Simulation summary

C54 TiSi2 (space group No. 70), uniaxially strained by +2.4% along [100] / MACE-MPA-0 (machine-learned potential) / lowest optical phonon frequency at Γ (imaginary shown as negative) 179.1 1/cm
orthorhombic Hf6Mo3Tl2In (space group No. 65) / r2SCAN meta-GGA / D(E) averaged from about 0.4 eV below to about 0.4 eV above EF 0.511 states/eV per atom / highest Γ-point phonon frequency of the simulation cell 212.5 1/cm / mixing enthalpy with respect to P4/mmm Hf2MoIn and P4/mmm Hf2MoTl 1.106 meV/atom
Sc6AlGaN2 (space group Fm-3m) / DFT-LDA / average volume per atom 16 Å³/atom
trigonal SrZrPt2Zn2 (space group No. 164) / GAM / ΔHf -0.4 eV atom⁻¹
Sr4NiPtCu2P4 (space group Imm2), +1% biaxial strain in the (001) plane / MACE-MPA-0 (machine-learned potential) / ΔE vs. the undeformed cell 1.728 meV/atom / direction-averaged in-plane stress σip (positive for tension) 1.293 GPa
rhombohedral RbK2LaI6 (space group No. 146) / MACE-MPA-0 (machine-learned potential) / elastic tensor component C44 3.51 GPa / Hill-averaged Poisson ratio 0.374 / longitudinal sound velocity vl (polycrystalline) 1.923 km s⁻¹ / polycrystalline transverse sound velocity 0.864 km s⁻¹ / Debye temperature ΘD from the average sound velocity 77.14 K
trigonal VTa3Nb2C6 (space group No. 156), cell parameters taken from HfTa3Nb2C6 / r2SCAN meta-GGA / D(E) averaged from about 0.4 eV below to about 0.4 eV above EF 0.388 states/eV per atom
tetragonal ZrTi2CdIn2 (space group No. 139) / BEEF-vdW / average volume per atom 20 Å³/atom